HSE06@PBE gives Bi2GeSb2Se7 [P3m1] (remark: doubtful: the step to a band edge, which was taken from another method's bands, may not hold here) a calculated VBM–CBM gap of 0.3 eV. PBEsol0 predicts that O6PbSrTi2 [P4mm] has a calculated VBM–CBM gap of 4.0 eV. Experiment gives Pb0.5Sr0.5TiO3 (alloy) an optical gap of 3.55 eV (film). HSE06@PBE predicts that HfO8Zr3 [P-42m] has a calculated VBM–CBM gap of 6.2 eV. PBEsol gives BiIMgZn [P3m1] a calculated VBM–CBM gap of 0.0 eV.